Simulation summary

aniline adsorbed on α-cristobalite SiO2(101) with 4.9 Si-H per nm², adsorbed without dissociation, 0.61/nm² by r2SCAN+rVV10 → shortest N-H···O hydrogen bond length, from adsorbate H to acceptor O 2.24 Å
SiMe3(NMe2) adsorbed on amorphous Si3N4 with 4.3 F and 4.3 NH per nm², adsorbed without dissociation, 0.86/nm² by r2SCAN+rVV10 (remark: one small patch, and a learned potential made the glass; the surface is metastable, as it has a lower form) → shortest H-bond distance r(H···N), surface-donated 2.03 Å, largest change in d(Si–N) from the free to the adsorbed molecule 0.027 Å, largest change in d(C–N) from the free to the adsorbed molecule 0.019 Å
HBr adsorbed on monolayer MoSe2 (freestanding), adsorbed without dissociation, 0.66/nm² by r2SCAN+rVV10 → shortest Br-H···Se hydrogen bond length, from adsorbate H to acceptor Se 2.53 Å, largest change in d(Br–H) from the free to the adsorbed molecule 0.013 Å